First-principles data

bare cubic TaN(100), distorted, Se atom (in HSe; bonded to H, and to 2 Ta of the surface) of reacted H2Se (split into HSe (on Ta) and H (on N)), coverage 0.65 per nm²; r2SCAN+rVV10 (remark: the thin slab distorts; the surface is metastable, as it has a lower form; other products may be lower); bond distance R(Se–H) 1.47 Å; smallest r(Se–Ta) to a substrate atom 2.73 Å; length of the longest bond from selenium to surface tantalum 2.96 Å; vertical offset Δz from the highest non-H atom of the pre-adsorption surface 1.8 Å